AgMnO2 (space group C2/m)
functional: HISS
remark: not the ground state
largest spin moment on one atom: 3.525 μB

Ni4SnSiO8 (space group F-43m), at 8 GPa
functional: TM
largest spin moment on one atom: 1.617 μB

SrMoF6 (space group P312), +1.6% biaxial strain in the (11-20) plane
functional: BLYP
largest spin moment on one atom: 1.048 μB

Ca2MnTeO6 (space group Fm-3m)
functional: r2SCAN meta-GGA
remark: not the ground state
largest spin moment on one atom: 4.228 μB